Computed values

| formula | symmetry | theory | result |
|---|---|---|---|
| Y2Pd2Si | C2/c | r2SCAN | nearest neighbours (Pd–Si) 2.55 Å; nearest neighbours (Y–Pd) 2.90 Å |
| tetragonal MgRuSn₄ | I4/mcm | r2SCAN | nearest neighbours (Mg–Ru) 2.83 Å; nearest neighbours (Ru–Sn) 2.85 Å |